## Si2CN4 (Aea2), Pd on C's site
DD-RSH-CAM results
remark: this charge state isn't settled
minimum Pd–N interatomic distance in charge state -4: 2.05 Å
off-center distance of the Pd dopant, charge state -4: 0.76 Å